| formula | symmetry | system | method | remark | result |
|---|---|---|---|---|---|
| an intermediate of the gas-phase ligand exchange Mo(CH2CHCH2)Cp(CO)2 + BH3 → MoHCp(CO)2 + BH2CH2CHCH2 | - | singlet, with both the old and the new bonds | PW6B95-D3(BJ)//ωB97X-D3(BJ) | not checked against measurements | ΔH(298 K) relative to separated reactants -61.1 kJ/mol |
| Sb substituting for Si at the (211) twin boundary in C11b MoSi2 | - | substituting for Si 1.2 Å from the boundary plane, one solute atom per 0.85 nm² | r2SCAN | not checked against measurements | ΔE_seg from a substitutional site in bulk MoSi2 (negative = attractive) -0.30 eV |
| BN | F-43m | B vacancy (VB), charge -1, spin 1, about Cs symmetry, nucleus: B with 4 N at 1.51 to 1.58 Å, 1.51 Å from the atom with the most spin, mean of 2 alike | r2SCAN on HSE06 geometries | in a test radical the isotropic part was over 25% off the all-electron value | isotropic hyperfine parameter a for ¹¹B -10.5 MHz; ¹¹B anisotropic hyperfine constant b (A∥ = a + 2b) 1.27 MHz |
| amorphous In-Ga oxide (In:Ga = 3:1) | - | O atom (of a hydroxyl; neighbours Ga at 2.12 Å (which has 5 O), In at 2.23 Å (5 O), In at 2.25 Å (5 O); H at 0.989 Å; 0.99 Å from the defect) at interstitial H (charge +1; as a hydroxyl; nearest metals In at 2.4 Å, Ga at 2.6 Å, In at 2.7 Å, In at 2.9 Å and Ga at 3.2 Å), 1 eV broadening, energy scale calibrated to ZnO's measured peak | r2SCAN with half a core hole | such values missed their lab check; a learned potential made the glass | onset energy of the oxygen K-edge NEXAFS spectrum at the 0.25 Mb level 533.49 eV; intensity-weighted mean energy of the O K-edge absorption (528–548 eV) 539.72 eV; O K-edge XANES peak energy (peak 1 of 2) 534.9 eV; energy position of oxygen K-edge XANES peak 2 of 2 539.9 eV |